First-principles data

Formula, Symmetry, Case, Functional, Remark, Result
La2YAl3O9, Cmmm, at 6 GPa, PBEsol, -, longest Y bond length in the first coordination shell 2.623 Å; dilatation ΔV/V -2.652 %
ScNbO4, Cmmm, -, PBE, -, volume 12 A^3/atom
Mg3SiGe2N6, C2/m, -, PBEsol, -, volume 9 A^3/atom
Fe4AsPCl2, P4mm, spins alternating (100) planes, PBE+D3(BJ), -, volume 17 A^3/atom
Hf2TiMoSi4, Pm, -1% biaxial strain in the (001) plane, r2SCAN, -, longest Mo bond length in the first coordination shell 2.744 Å; strain component in the direction normal to (001) 1.042 %
ScTaCl8, P2, +1% biaxial strain in the (001) plane, PBE+D3(BJ), -, ε(0) 6
ordered In0.5Ga0.5S, P3m1, -, PET-OMat-S+D3(BJ) (machine-learned potential), without LO-TO splitting, highest phonon wavenumber at q = 0 (without LO–TO splitting) 330 cm⁻¹
BaAl4Si3, P4/mmm, -, PBE, -, D(E) averaged from about 0.2 eV below to about 0.2 eV above E_F 0.387 states/eV per atom; modulus of rigidity (Hill average) 15.32 GPa; modulus of elasticity (Hill average) 41.32 GPa; elastic modulus C11 71.39 GPa; elastic modulus C12 34.22 GPa; elastic modulus C13 35.09 GPa
Sr2PbNbO6, P4/mmm, -, SevenNet-0 (machine-learned potential), -, lowest ω_opt(Γ) (< 0 if imaginary) -171.3 cm⁻¹
Hf3ZrTi2N6, Pm, -, LAK, -, calculated bandgap 0.0 eV
Na2PtO2, Immm, +1% uniaxial strain along [001], r2SCAN, -, ε(0) 8
HfGe2SiO8, P3, +1.2% biaxial strain in the (0001) plane, PBE, -, volume 20 A^3/atom
TaNb4N5, R-3m, -, r2SCAN, -, D(E) averaged from about 0.2 eV below to about 0.2 eV above E_F 0.459 states/eV per atom
NiPtO4, -, "free-standing 2D crystal, +1% biaxial strain in its plane", r2SCAN, -, IP 7.6 eV
ordered AlP0.75As0.25, Cm, -, PBEsol, -, volume 21 A^3/atom
Ga3B3N4P2, P3m1, at 3 GPa, rev-vdW-DF2, -, calculated bandgap 0.0 eV